{"formula": "bare W(110) versus amorphous Si3N4 with 4.3 NH2 and 4.3 NH per nm²", "case": "initial uptake of WCl5 after the inhibitor bis(dimethylamino)dimethylsilane (100 Pa; a layer with a one-molecule gap in each cell wherever it stays), precursor at 10 Pa", "xc": "transition-state theory on r2SCAN+rVV10 (no better than guessing on published processes)", "remark": "this method missed its lab check on sticking probabilities; first steps on ideal surfaces, not a film's selectivity; one patch of a glass that a learned potential made; the slab has a lower form; this approach missed its lab check on selectivity; uptake on W(110) may be too high", "log10 of the uptake rate on W(110) over that on Si3N4 (250 °C)": 0.0, "log10 of the uptake rate on W(110) over that on Si3N4 (400 °C)": 0.0}